{"compound": "ZrTi6N7", "space_group": "I4/mmm", "method": "DFT-LDA", "remark": "doubtful: it includes the strain energy of another functional's geometry", "energy of formation [eV/atom]": -2.13}
{"compound": "tetragonal intermetallic Zr2InAl", "space_group": "I4/mmm", "system": "(100)-oriented surface, 4.3 Å thick film", "method": "r²SCAN", "surface energy [J/m2]": 1.46}
{"compound": "orthorhombic intermetallic Nb4Cu3", "space_group": "Cmmm", "system": "molybdenum atom occupying a niobium lattice site (15-fold site), site fraction 1/16", "method": "HSE", "density of states within about 0.4 eV of the Fermi level [states/eV per atom]": 0.678}
{"compound": "cubic CsLiSeO4", "space_group": "F-43m", "system": "(110)-oriented surface, 8.6 Å thick film", "method": "HSE", "ionization energy [eV]": 7.74}